Simulation summary

Hf2SrBaO6 (P4/mmm) by DFT-PBE → volume per atom 14.5 Å^3/atom
GeBi2Se2Te2 (I-4m2) by PET-MAD-S 1.6 (machine-learned potential) → volume per atom 30.1 Å^3/atom